| Formula | Symmetry | Case | Functional | Result | measured |
|---|---|---|---|---|---|
| tetragonal Pt2Si3 | P-4c2, tetragonal | - | LAK | density of states within about 0.4 eV of the Fermi level 0.356 states/eV per atom | - |
| monoclinic NbMo2VO8 | P2/m, monoclinic | biaxially strained by +0.5% in the (100) plane | r²SCAN | density of states within about 0.4 eV of the Fermi level 0.584 states/eV per atom; energy relative to the unstrained cell 0.414 meV/atom; mean in-plane stress, positive in tension 1.411 GPa | - |
| cubic K2RbP | Pm-3m, cubic | - | GGA-PBEsol | density of states within about 0.4 eV of the Fermi level 0.467 states/eV per atom; highest zone-centre vibration of the computed cell 231.8 cm⁻¹; energy relative to the Fm-3m order 175.9 meV/atom | - |
| monoclinic NbTa4CrB6 | P2/m, monoclinic | - | WC | density of states within about 0.4 eV of the Fermi level 0.303 states/eV per atom | - |
| orthorhombic Ni2Mg | Pnma, orthorhombic | with the lattice vectors of MgPd2 | HSE06 | density of states within about 0.4 eV of the Fermi level 0.323 states/eV per atom; spin polarisation near the Fermi level -19.96 %; largest spin moment on one atom 1.013 μB | - |
| B2 RhMn | - | parallel magnetic moments | AM05 | density of states within about 0.4 eV of the Fermi level 0.804 states/eV per atom; spin polarisation near the Fermi level 69.46 %; largest spin moment on one atom 3.387 μB | RhMn (tetragonal CuAu (L1_0) type, P4/mmm): ordered moment 2.3 μB (for Mn, 77 K, neutron diffraction) |
| orthorhombic Al2CoCu2Nb | Pmma, orthorhombic | -2% [010] uniaxial strain | r²SCAN | density of states within about 0.4 eV of the Fermi level 0.523 states/eV per atom; energy relative to the unstrained cell 1.773 meV/atom; uniaxial stress, positive in tension -1.921 GPa | - |
| ZrFeOs2B2 | Cmmm | spins 120° spiral | HSE06 | density of states within about 0.4 eV of the Fermi level 0.300 states/eV per atom; largest spin moment on one atom 2.331 μB | - |